r2SCAN meta-GGA gives orthorhombic LiCoN in Pmn2₁, no. 31 (under biaxial strain of +4.5% in the (010) plane, other dimensions fixed) an average nearest-neighbour interatomic distance of 1.909 Å, a shortest Li–neighbor distance in the first coordination shell of 2.059 Å and a distance from Li to its farthest first-shell neighbor of 2.110 Å.